DFT results

## YAuIn (P-62m), (10-10) surface, 6.6 Å film
r²SCAN results
calculated band gap: 0.0 eV